{"compound": "Ni2AuSn", "space_group": "Fm-3m", "method": "LDA", "cell volume per atom [Å³ per atom]": 13.9}
{"compound": "In3AlN4", "space_group": "Cm", "method": "GFN1-xTB (tight binding)", "cell volume per atom [Å³ per atom]": 16.1}